Computed values

Calculations on chd adsorbed on Ir(111) precovered with 1.9 (Cp) per nm² (1.61 nm² cell, chd: 1,3-cyclohexadiene) with rev-vdW-DF2 (remark: the layer has a lower arrangement that the search missed) yield a minimum bond length from adsorbed-species carbon to surface iridium of 2.14 Å and a maximum C–C bond distance in the adsorbate of 1.53 Å.